Within DD-PBE0 on HSE06 geometries, Cu at the Ga position in β-gallia [No. 12] (charge -1, spin 1/2, on the Ga site with 6 O at a mean 2.00 Å, about C1 symmetry, nucleus: O with 2 Ga at 1.82 Å and 1 Cu at 1.95 Å, 1.95 Å from the atom with the most spin) is found to have an isotropic ¹⁷O HFCC of -58.4 MHz, a ¹⁷O dipolar hyperfine coupling T (A∥ = a_iso + 2T) of -8.12 MHz, a ¹⁷O C_Q of 6.88 MHz and a local spin population from Voronoi analysis of 0.046 electrons. An Au interstitial in m-hafnium dioxide (net magnetization 1 μB (q = +2), 0 μB (q = +1)) was studied in HISS (remark: one charge is never the lowest (negative U); one vibration describes it poorly; the host also self-traps holes; such barriers missed their lab check, and real ones can be far lower), where its classical barrier for hole capture at charge state +1 (configuration-coordinate diagram) equals 0.35 eV and its ΔE_b for h⁺ capture (Marcus), initial charge state +1 equals 0.09 eV. Within r2SCAN with semicore states, a Ga atom (bonded to 4 O at 1.82 to 1.97 Å) in In-Ga-Zn oxide (amorphous, 2:1:1 metal atomic ratio) (defect-free, melt-quenched sample 7) (remark: such values missed their lab check; a learned potential made the glass; the sign means little, as η is near 1) is found to have a ⁷¹Ga quadrupolar coupling constant C_Q of 23.7 MHz. A Ga atom (bonded to 4 O at 1.79 to 1.90 Å) (the lower in coupling of 2 such) in low-density a-InGaZnO4 (ρ = 5.24 g/cm³) (defect-free, melt-quenched sample 3) was studied in r²SCAN (remark: such values missed their lab check; a learned potential made the glass; the sign means little, as η is near 1), where its ⁷¹Ga quadrupolar coupling constant C_Q equals 13.9 MHz and its asymmetry parameter η of the electric field gradient tensor equals 0.94. Within PBEsol on r2SCAN+rVV10 geometries, an unsupported (101) nanosheet comprising 6 cationic layers of t-Hf0.5Zr0.5O2 (P42/nmc) (indexed on a 3.6 × 3.6 × 5.2 Å cell, Hf and Zr in alternate planes, bare, doped with 1 Ti for Hf per 45 Å² cell, dopants in the middle layers) (remark: not checked against measurements) is found to have an energy of solution of rutile TiO2 with formation of monoclinic HfO2 of 0.134 eV per Ti and a magnitude of the doping-induced change in the vacuum-level step of 0.02 eV. Within HSE06, Cd substitutional at the Ga site of freestanding single-layer GaSe (remark: such values missed their lab check) is found to have a trap level E_t − E_v (0/+) of 0.47 eV, a trap depth E_c − E_t (0/+) of 2.37 eV, a vacuum-aligned ε(+1/0) of -5.84 eV, a trap level E_t − E_v (−/0) of 1.03 eV, a trap depth E_c − E_t (−/0) of 1.82 eV and a vacuum-aligned ε(0/-1) of -5.28 eV. Within r2SCAN-D4//ωB97X-D3(BJ), the gas-phase dissociative electron attachment e⁻ + SiFCl2Br → SiCl2Br⁻ + F (remark: not checked against measurements) is found to have a thermodynamic threshold energy at 0 K of 3.59 eV. Within rev-vdW-DF2 with HSE06 band edges, As at the P position in c-boron monophosphide (atoms exchanged with reservoirs of the pure elements) (remark: not checked against measurements) is found to have an E_form (E_F at midgap) of 0.91 eV and an equilibrium charge state for a mid-gap Fermi level of 0.00 e. Within r2SCAN-D4/SMD//B3LYP-D4, the aqueous cleavage of the Si-N bond of SiF3-N(SiH3)2 (a cluster model of silicon nitride) by H2F3⁻ (3 further explicit waters, etchant at 1 mol/L, associative path) (remark: this method missed its lab check; no saddle was found, so a constrained structure stands in for it) is found to have a TS4 Gibbs energy ΔG referenced to the separate reactants at 25 °C (Si–N bond rupture) of -59.0 kJ mol⁻¹. Within ωB97M-V/C-PCM//B3LYP-D4, Si–N bond cleavage by H2O, aided by H2PO4⁻(aq), in the Si(OH)3-NH2 cluster model of silicon nitride (3 additional explicit water molecules, 1 M etchant, associative mechanism) (remark: this method missed its lab check; ωB97M-V's Si-N barriers are far below those from measured etch rates) is found to have a ΔG‡(25 °C, largest rise from reactants or any earlier minimum) of 28.4 kJ mol⁻¹ and a log10 of the pseudo-first-order Eyring rate constant per bond in s⁻¹ at 25 °C and 1 mol/L etchant of 7.8. Within optB88-vdW//r2SCAN+rVV10, the reaction [C4H7O2]* + HfCp(NMe2)3 → NMe2* + [C4H7O2]Hf(C5H5)(NMe2)2 (HfCp(NMe2)3 = (cyclopentadienyl)tris(dimethylamido)hafnium) at a full inhibitor layer of butanoic acid (bound by nPrCOOH + OH* → C4H7O2* + H2O; 3.4 per nm²), less one molecule per cell, on amorphous SiO2 surface with an OH density of 4.1 nm⁻² (supercell area of 1.45 nm²) (remark: not checked against measurements; one patch of a glass that a learned potential made; the separated products may be too high; the slab has a lower form) is found to have a reaction energy from the separated reactants to the separated products of -0.41 eV. the aqueous conversion of [Cu(SO4)(H2O)5] (octahedral, doublet, ligand bound by 1 sulfuryl O) to [Cu(SO4)(H2O)3] (square pyramidal, doublet, ligand bound by 2 sulfuryl O) (balanced by liquid water; ligand, in any protonation state: sulfate) was studied in PBE0-D3(BJ)/SMD//B3LYP-D4 with no outer waters (remark: not checked against measurements), where its ΔG⦵ at 25 °C equals -3.1 kJ mol⁻¹. A self-supporting film (orientation (010), thickness 1.17 nm) of nickel monosilicide [No. 62] (slab of 7 atomic layers, ordered H adlayer (3.5 atoms/nm²) on the top surface, 300 K, transport along [100]) was studied in RPBE on rescaled r2SCAN geometries (remark: not checked against measurements), where its ballistic conductance per unit width for a Fermi level shift of -0.2 eV equals 6.63 G₀/nm, its ballistic conductance per unit width for a Fermi level shift of -0.1 eV equals 7.32 G₀/nm, its ballistic conductance per unit width for a Fermi level shift of +0.1 eV equals 7.94 G₀/nm and its ballistic conductance per unit width for a Fermi level shift of +0.2 eV equals 7.98 G₀/nm. The 18 In atoms in In-Ga-Zn oxide (amorphous, 1:1:2 metal atomic ratio) (defect-free, melt-quenched sample 5) was studied in LAK on r2SCAN geometries (remark: such values missed their lab check, which had only other elements; a learned potential made the glass), where its mean absolute C_Q(¹¹⁵In) (all sites) equals 222 MHz, its mean absolute ¹¹⁵In quadrupolar coupling constant C_Q over the 11 sites coordinated by 5 O atoms equals 234 MHz and its mean absolute ¹¹⁵In quadrupolar coupling constant C_Q over the 6 sites coordinated by 6 O atoms equals 218 MHz. Li and Sc co-doped wurtzite ZnO (25% and 25% of cation sites, respectively) (zero pressure, one Zn24Li12Sc12O48 SQS) was studied in HSE06 (remark: not checked against measurements), where its √(C_33^D/ρ) equals 5.89 km/s. the aqueous cleavage of the Si-N bond of SiH3-NHSiH3 (a cluster model of hydrogen-rich nitride or polysilazane) by OH⁻ (3 further explicit waters, etchant at 1 mol/L, associative path) was studied in B3LYP-D4/C-PCM (remark: this method missed its lab check; ωB97M-V's Si-N barriers are far below those from measured etch rates), where its increase in Gibbs energy at 25 °C across the pair of points setting the barrier in ωB97M-V equals 49.7 kJ mol⁻¹. Within optB86b-vdW on r2SCAN geometries, vacancy-mediated migration of Au in scandium trialuminide [No. 221] (substituting for Al, as a complex with a vacant Al site) (remark: not checked against measurements; activation energies built on it missed their lab check) is found to have a 3D migration barrier of 1.08 eV and a maximum saddle-point energy of the dopant-moving jumps, with the lowest dopant–vacancy pair as zero of 1.08 eV. amorphous indium gallium oxide (In:Ga = 1:1 in atomic ratio) with interstitial fluorine (fluorine incorporated as fluoride, bridging two gallium atoms at 1.99 and 2.07 Å, defect charge -1) was studied in r²SCAN (remark: a learned potential made the glass), where its harmonic frequency of the defect's highest localized mode with the host clamped equals 374 1/cm and its q_Bader of that F equals -0.81 e. The reaction BH2* → BH* + H* (decomposition of an adsorbed fragment; the group's H moves to a surface Si atom that is three or more bonds from its site, and its B atom bonds to a surface Si atom that is two bonds from its site) at the two atoms of one dimer (Si-BH2 and Si-H) on otherwise clean Si(001)-2×1 with its in-plane lattice constant strained by +3.0% (surface supercell of 2.51 nm²) was studied in r2SCAN+rVV10 (remark: not checked against measurements; a bare dimer is flat rather than buckled in some state; its electronic state is in doubt; on this stretched face a flat dimer may be lower; the surface rearranged as it relaxed), where its energy change of the reaction equals -0.74 eV. Within r²SCAN, C at the Al position complexed with F at the O position in alpha-aluminium oxide (charge 0, C1 symmetry, local vibrational mode: the highest of 2) is found to have a fractional contribution of the defect's carbon atom to the kinetic energy of the mode of 0.74, a mode kinetic energy fraction on O at 1.49 Å from the defect's C of 0.09, a mode kinetic energy fraction on O at 1.50 Å from the defect's C of 0.07, a mode kinetic energy fraction on O at 1.52 Å from the defect's C of 0.05 and an inclination to the c axis of the motion of the carbon atom in the defect of 7 deg. Within transition-state theory with Eckart tunneling on ωB97M-V//ωB97X-D3(BJ), the gas-phase ligand exchange Ru(EtCp)(dmpd) + Al(CH3)3 → Ru(dmpd)(CH3) + Al(EtCp)(CH3)2 (dmpd: 2,4-dimethylpentadienyl) (remark: not checked against measurements; in ωB97M-V at 300 °C it's limited by the products' separation, so only an upper bound) is found to have a log10 of the fraction of collisions leading to reaction at 100 °C (high-pressure limit) of -33.2, a log10 of the fraction of collisions leading to reaction at 200 °C (high-pressure limit) of -25.8, a log10 of the fraction of collisions leading to reaction at 300 °C (high-pressure limit) of -21.1 and a log10 of the fraction of collisions leading to reaction at 400 °C (high-pressure limit) of -17.7. Within r2SCAN+rVV10, a free-standing rutile (P42/mnm) TiO2(100) slab with 6 cation layers (lateral cell dimensions optimized, as-cut areas used, no adsorbates) (remark: the same calculation in HSE06 missed its lab check; the k-mesh can miss a band edge) is found to have an ionisation energy I from bulk E_v (mean of top and bottom faces) of 7.74 eV. Within ωB97X-D3(BJ), gaseous TaCl4(NEtMe) (name: tetrachloro(ethylmethylamido)tantalum) is found to have a Hirshfeld charge of the tantalum atom of 0.63 e, a lowest Cl Hirshfeld atomic charge of -0.19 e, a maximum Cl partial atomic charge (Hirshfeld) of -0.17 e and a Hirshfeld partial charge on the ethylmethylamino group of 0.09 e. The reaction IrCl2(CO)3* → IrCl2(CO)3(g) at the added Ir atom (originally bonded to 3 Ir) on Ir(111) + adatom (cell area 1.59 nm²) was studied in rev-vdW-DF2//r2SCAN+rVV10 (remark: not checked against measurements; a state may be metastable), where its E_des(etch product) equals 4.29 eV.